Calculated properties

When Au on Si's site next to interstitial vanadium (V, which isn't a vacancy) in diamond cubic Si [Fd-3m] (charge +2, spin 1, about C2v symmetry, nucleus: Si with 4 Si at 2.35 to 2.41 Å and 1 V at 2.75 Å, 2.75 Å from the atom with the most spin) is calculated with r2SCAN on HSE06 geometries (remark: the isotropic part lacks core polarization), the isotropic HFCC of ²⁹Si is -2.52 MHz and the b(²⁹Si) (A∥ = a + 2b) is -5.25 MHz. When the K_i-Mg_Si complex in quartz (SiO2) [P3221, no. 154] (charge 0, spin 1/2, about C1 symmetry, nucleus: Si with 4 O at 1.59 to 1.66 Å, 3.65 Å from the atom with the most spin) is calculated with hybrid DFT (HSE06) (remark: HSE06, which gave the structure, may spread the hole too far; the isotropic part lacks core polarization), the isotropic HFCC of ²⁹Si is 5.33 MHz and the b(²⁹Si) (A∥ = a + 2b) is -2.01 MHz. We ran r2SCAN on HSE06 geometries on the Cl_C-B_Si complex in 4H-SiC (4H polytype, charge +1, spin 1/2, on the hexagonal site of C and the quasi-cubic site of Si, about C1 symmetry, nucleus: Si with 3 C at 1.83 Å, 1 Cl at 2.48 Å and 3 Si at 2.64 Å, with the most spin) (remark: the isotropic part lacks core polarization) and found that its isotropic HFCC of ²⁹Si is -122 MHz and its b(²⁹Si) (A∥ = a + 2b) is -45.3 MHz. We ran hybrid DFT (HSE06) on the P_Si-N_O complex in HfSiO4 [I41/amd, no. 141] (charge +1, spin 1/2, about Cs symmetry, nucleus: Si with 4 O at 1.62 to 1.63 Å, 4.05 Å from the atom with the most spin) (remark: the isotropic part lacks core polarization) and found that its isotropic HFCC of ²⁹Si is 1.05 MHz and its b(²⁹Si) (A∥ = a + 2b) is -0.19 MHz.